## gadolinium manganese gallium sulfide (Gd3MnGaS7) (P63)
r²SCAN results
average share of the total spin moment per gadolinium atom: 6.99 μ_B
average share of the total spin moment per manganese atom: 4.76 μ_B